DFT results

At the DFT-LDA level, Cu2AgGe (space group Pm, monoclinic) (-4.5% uniaxial strain along [010]) shows a theoretical energy band gap of 0.00 eV.
According to revPBE, CoAu2Cu (space group C2/m) (+2% biaxial strain in the (100) plane) has a theoretical energy band gap of 0.00 eV.
According to HSE06@PBE, Zn4S3O (space group Cm, monoclinic) has a theoretical energy band gap of 1.88 eV.
According to DFT-LDA, GeSb2Se2Te2 (space group R-3m, rhombohedral) (-1.5% biaxial strain in the (0001) plane) has a theoretical energy band gap of 0.00 eV.
According to GLLB-SC, LiKBrI (space group R3m, rhombohedral) (at 1.5 GPa) has a theoretical energy band gap of 6.68 eV.
At the GGA-PBEsol level, Al3Nb2Ti3 (space group P6_3/mcm, hexagonal) (+1.5% biaxial strain in the (10-10) plane, other dimensions held) shows a theoretical energy band gap of 0.00 eV.
At the PW91 level, Al2Zr8C3N3 (space group P-3m1, trigonal) shows a theoretical energy band gap of 0.00 eV.
According to PW91, MoNb2HfSi4 (space group Pmmm, orthorhombic) (at 10 GPa) has a theoretical energy band gap of 0.00 eV.
At the r2SCAN meta-GGA level, NiCoFe2 (space group I4/mmm, tetragonal) shows a theoretical energy band gap of 0.00 eV.
According to GGA-PBEsol, Y2Ge2O7 (space group C2/m, monoclinic) (on the lattice of Y2Si2O7) has a theoretical energy band gap of 4.28 eV.
At the MS2 level, Zr2LiS4 (space group C2/m, monoclinic) (-3.6% biaxial strain in the (100) plane) shows a theoretical energy band gap of 0.00 eV.
According to GGA-PBE, Au2LiKS2 (space group Amm2, orthorhombic) (-0.8% biaxial strain in the (001) plane) has a theoretical energy band gap of 1.87 eV.
At the GW (G0W0@PBE) level, TiSiO4 (space group Cmmm, orthorhombic) shows a theoretical energy band gap of 2.85 eV.
At the GGA-PBE level, AuCu3InBi (space group P-6m2) shows a theoretical energy band gap of 0.00 eV.
According to GW (G0W0@PBE), GaYN2 (space group P3m1, trigonal) has a theoretical energy band gap of 1.64 eV.
According to r²SCAN+D3(BJ), SnSb2P2I2 (space group R3m, rhombohedral) has a theoretical energy band gap of 0.00 eV.
At the GGA-PBE level, ZrSrSi2 (space group Amm2, orthorhombic) (+1% biaxial strain in the (001) plane) shows a theoretical energy band gap of 0.00 eV.
According to r2SCAN meta-GGA, Al4RhIr3 (space group Im-3m, cubic) has a theoretical energy band gap of 0.00 eV.
At the GGA-PBE level, TaNb2VN4 (space group R3m) (at 4.5 GPa) shows a theoretical energy band gap of 0.00 eV.
According to HSE06+D3(BJ)-ATM, ZrHfO4 (space group I-4m2, tetragonal) has a theoretical energy band gap of 5.71 eV.
According to SCAN, Ta2W2CN3 (space group Imm2) has a theoretical energy band gap of 0.00 eV.
According to r2SCAN meta-GGA, Bi2NiAu (space group P-3m1, trigonal) has a theoretical energy band gap of 0.00 eV.
According to HSE06@PBE, GeSiO4 (space group Cmmm) (+1% biaxial strain in the (100) plane) has a theoretical energy band gap of 4.33 eV.
According to LAK, GaInP2 (space group Pmmn, orthorhombic) has a theoretical energy band gap of 0.00 eV. Experiment gives GaInP2 (phase not stated) a band gap of 1.8 eV.
At the GGA-PBEsol level, AlGa2In2N5 (space group Imm2, orthorhombic) (-1% biaxial strain in the (001) plane) shows a theoretical energy band gap of 0.89 eV.
According to mBJ, Al4GaAs5 (space group Cm, monoclinic) has a theoretical energy band gap of 2.17 eV.
At the GGA-PBE level, SnIn2CuO6 (space group P-6m2, hexagonal) shows a theoretical energy band gap of 0.00 eV.
According to rev-vdW-DF2, h-BN (space group P6_3/mmc, hexagonal) (-3% uniaxial strain along [1-100], other dimensions held) has a theoretical energy band gap of 3.62 eV. Experiment gives unstrained BN (hexagonal, P63/mmc) a band gap of 6.5 eV (approximate).
According to HSE06@PBE, Li3As (space group P6_3/mmc, hexagonal) has a theoretical energy band gap of 1.20 eV.
At the HSE06@PBE level, AlInN2 (space group Pna2_1, orthorhombic) shows a theoretical energy band gap of 2.59 eV. Experimentally, Al0.5In0.5N (alloy, wurtzite, P63mc) has an optical gap of 2.56 eV (film, sputtered on sapphire, degenerate n-type 10^20-10^21 cm-3, Burstein-Moss shifted).
According to WC, Ga2InP3 (space group Imm2, orthorhombic) (+2% biaxial strain in the (001) plane) has a theoretical energy band gap of 1.00 eV.
According to DFT-LDA, LiNbS2 (space group P-6m2) has a theoretical energy band gap of 0.00 eV.